DFT results

At the PBE level, I_Cl in a sheet of zirconium chloronitride (1 of 8 replaced) (remark: doubtful: it includes the strain energy of another functional's geometry) shows a substitution energy of 1.0 eV.

At the rev-vdW-DF2 level, As substituting for Te in MoSeTe [P-6m2] (1 in 8) shows a substitution energy of 0.6 eV.

At the PET-MAD-S 1.6 (machine-learned potential) level, P substituting for N (next to 3 Ti and 3 Zr) in HfZrTiN3 [P3m1] (1 in 12) shows a substitution energy of 2.9 eV.

At the revPBE level, Zr_Ta in hexagonal TaCuS2 [P63mc] (1 of 8 replaced) (remark: doubtful: it includes the strain energy of another functional's geometry) shows a substitution energy of -1.3 eV.

At the revPBE level, Cd_Li (site 2 of 3) in layered Li2MnO3 (1 of 12 replaced) (remark: doubtful: it includes the strain energy of another functional's geometry) shows a substitution energy of 3.9 eV.

At the PET-OMAD-S (machine-learned potential) level, Mo substituting for Ta in TiTaCo6 [P4/mmm] (1 in 4) shows a substitution energy of 0.7 eV.

At the LDA level, In_Si in rhombohedral SiGe [R-3m] (1 of 14 replaced) shows a substitution energy of 1.0 eV.

At the r2SCAN level, W_Ti in AlB2-type titanium diboride [P6/mmm] (1 of 8 replaced) shows a substitution energy of 2.4 eV.

At the SevenNet-l3i5+D3(BJ) (machine-learned potential) level, Ga substituting for Cd (site 5 of 6) in Cd3S2Se [P3m1] (1 in 18) shows a substitution energy of -0.3 eV.

At the rev-vdW-DF2 level, Zn substituting for Si in Ba3Al3SiGe2 [R32] (1 in 4) (remark: doubtful: it includes the strain energy of another functional's geometry) shows a substitution energy of 0.4 eV.

At the SevenNet-0 (machine-learned potential) level, In_Mg in orthorhombic magnesium germanium nitride (1 of 8 replaced) shows a substitution energy of 2.4 eV.

According to WC, Al substituting for Si (site 1 of 2) in 6R-CaSi2 [R-3m] (1 in 16) (remark: doubtful: it includes the strain energy of another functional's geometry) has a substitution energy of 0.4 eV.

At the LDA level, O substituting for N (next to 3 Sc and 3 Y) in YSc2N3 [P-3m1] (1 in 12) (remark: doubtful: it includes the strain energy of another functional's geometry) shows a substitution energy of -3.5 eV.

At the PBE level, Hf substituting for Ta in TaNbCo4 [F-43m] (1 in 4) (remark: doubtful: it includes the strain energy of another functional's geometry) shows a substitution energy of -0.4 eV.

According to PBE, Ga_Al in B2 nickel monoaluminide [Pm-3m] (1 of 16 replaced) (remark: doubtful: it includes the strain energy of another functional's geometry) has a substitution energy of 0.6 eV.

According to PBE, Se_S (site 1 of 4) in orthorhombic WMo3S8 [Pmm2] (1 of 16 replaced) (remark: doubtful: it includes the strain energy of another functional's geometry) has a substitution energy of 0.4 eV.

At the PBE level, Pb_In in trigonal InGa2PAs2 [P3m1] (1 of 4 replaced) shows a substitution energy of 1.2 eV.

According to LDA, Ga_Ge in orthorhombic hafnium germanate [Cmmm] (1 of 4 replaced) has a substitution energy of 1.2 eV.

At the LDA level, Pb_Li (next to 4 Bi and 4 Li) in cubic trilithium bismuthide [Fm-3m] (1 of 24 replaced) (remark: doubtful: it includes the strain energy of another functional's geometry) shows a substitution energy of 2.3 eV.

At the PBE+D3(BJ) level, Br_Se (next to 2 Hf and 1 Ta) in monoclinic HfTaSe2Te2 [Pm] (1 of 8 replaced) shows a substitution energy of -0.1 eV.

According to r2SCAN+rVV10, As_Se (next to 3 Sb) in monoclinic BiSb3Se3Te3 [Cm] (1 of 9 replaced) (remark: doubtful: it includes the strain energy of another functional's geometry) has a substitution energy of 1.0 eV.

According to PBEsol, a substitutional vanadium impurity at the tungsten site (site 1 of 2) in trigonal TaW2Mo2C5 [P3m1] (1 of 8 replaced) has a substitution energy of 0.3 eV.

According to PBE, Se_P in zinc-blende aluminum monophosphide (1 of 16 replaced) has a substitution energy of 0.7 eV.

According to MACE-MPA-0 (machine-learned potential), a substitutional vanadium impurity at the molybdenum site (site 2 of 2) in trigonal TiMoN2 [P3m1] (1 of 8 replaced) has a substitution energy of -0.8 eV.